B2S2O9 [C2, monoclinic]
functional: PBEsol+D3(BJ)
m_e*: 0.92 m0

Ba3SrGe2O6 [P-3m1, trigonal], (10-10) plane strained biaxially by +1%
functional: HSE06
lattice constant c: 7.078 Å
crystal density: 5.454 g/cc
mean NN distance: 2.137 Å
d_min(O–first shell): 1.838 Å
distance from O to its farthest first-shell neighbor: 1.841 Å
(10-10) out-of-plane strain: -0.988 %

CaZn7O8 [P3m1, trigonal]
functional: MACE-MPA-0+D3(BJ) (machine-learned potential)
formation enthalpy: -1.75 eV/atom

Mg4NiRhPt2Sb4 [I222, orthorhombic]
functional: PET-OMat-S (machine-learned potential)
formation enthalpy: -0.46 eV/atom

RhPt3Pd2 [P4/mmm, tetragonal]
functional: PBEsol+DMFT
max. long-lived d moment (PM state): 0.256 μ_B
max. d-shell μ_inst: 1.304 μ_B
quasiparticle mass renormalization: 1.120

VMo2S4 [C2/m]
functional: HSE06
net magnetization: 0.42 Bohr magnetons per atom

PF3 [Ama2, orthorhombic], (100) plane strained biaxially by -0.75%
functional: rev-vdW-DF2
m_e*: 2.11 m0

2H-WTe2, +1.5% axial strain along [11-20] at fixed cross-section
functional: rev-vdW-DF2
optical transition energy (median): 3.221 eV
strain energy: 2.232 meV/atom
σ_uniaxial (tensile > 0): 1.879 GPa